RbTeOF5 (space group P1) / DFT (r2SCAN) / net magnetization: 0.00 μB/atom
Hg7Ag16EuGe8Te16Se16 (space group P2) / hybrid DFT (HSE06) / calculated Eg: 0.59 eV
SiC (silicon carbide) (space group Pa-3) / DFT (r2SCAN) / net magnetization: 0.00 μB/atom
Sr3TaF11 (strontium tantalum fluoride) (space group Fmmm) / r2SCAN+rVV10 / net magnetization: 0.00 μB/atom
Ag8Al7TcF32 (silver aluminum technetium fluoride) (space group P-1) / DFT (r2SCAN) / E_f: -2.83 eV/atom
intermetallic CoIr2 (space group P-3m1) / DFT (r2SCAN) / atomic volume: 13.3 Å³/atom
NbTcTe (space group F-43m) / DFT (r2SCAN) / theoretical density: 8.86 g/cm^3 / E_compound − E_competing phases: 175 meV/atom / atomization energy per atom: 5.24 eV/atom
SbSe2 (space group C2/m) / r2SCAN+rVV10 / theoretical density: 5.27 g/cm^3 / E_compound − E_competing phases: 25 meV/atom / atomization energy per atom: 2.95 eV/atom
Al3Cd2Be12Au16Cu2Ir10 (space group Cm) / DFT (r2SCAN) / E_f: -0.42 eV/atom
KPdVO4 (potassium palladium vanadium oxide) (space group C2/m), (001) facet / r2SCAN+rVV10 / surface energy per unit area: 0.35 J m-2
Ru2IrPt2Au2 (space group Pnma) / DFT (r2SCAN) / E_f: 0.01 eV/atom
SbTe (space group Pm) / r2SCAN+rVV10 / shear modulus: 14 GPa / elastic modulus: 36 GPa
GeS (germanium monosulfide) (space group P21/m) / r2SCAN+rVV10 / theoretical density: 4.17 g/cm^3 / atomization energy per atom: 3.83 eV/atom [experiment: GeS (Pnma): cohesive energy 3.71 eV per atom (heats of formation); GeS (amorphous): density 3.31 g/cm³]
Cs4ZnSe3 (cesium zinc selenide) (space group P-1), (11-1) facet / r2SCAN+rVV10 (remark: perhaps lowered by a distortion) / surface energy per unit area: 0.25 J m-2
Ba3ZnSi2 (barium zinc silicide) (space group P21/c) / hybrid DFT (HSE06) / calculated lowest direct bandgap: 0.91 eV / calculated band-gap energy (incl. SOC): 0.80 eV / theoretical density: 3.89 g/cm^3 / E_compound − E_competing phases: 44 meV/atom
Ca4CdO5 (space group I4/m), Na on Ca's site / the study of a defect (r2SCAN, against HSE06's band edges, with one trapped carrier's self-interaction removed) / ΔEf of the defect at midgap under optimal growth conditions for its formation: -0.57 eV
CdMgYKSeS3 (space group R3m) / r2SCAN+rVV10 / shear modulus: 22 GPa / elastic modulus: 59 GPa
Ba3VSe5 (barium vanadium selenide) (space group I4/mcm) / r2SCAN+rVV10 / E_compound − E_competing phases: 12 meV/atom / atomization energy per atom: 4.67 eV/atom
Ag8Ru8O27 (silver ruthenium oxide) (space group R3m) / DFT (r2SCAN) / atomic volume: 12.0 Å³/atom
Mg21O20 (magnesium oxide) (space group Pmmm) / DFT (r2SCAN) / bulk modulus: 70 GPa
CaCu3O4 (space group Pm-3n) / hybrid DFT (HSE06) / maximum on-site magnetic moment: 0.68 Bohr magnetons / magnetisation μ0M: 0.00 T / E(lowest non-FM order) − E(FM): -47 meV per magnetic atom
HgAl2O4 (mercury aluminum oxide) (space group Fd-3m), (100) facet / DFT (r2SCAN) / IP: 5.72 eV
Ag14In7Ga6SbO28 (space group P-3) / r2SCANh / atomic volume: 13.6 Å³/atom
Ir3Si2 (iridium silicide) (space group P-3m1), spin-paired calculation / DFT (r2SCAN) / E_f: -0.68 eV/atom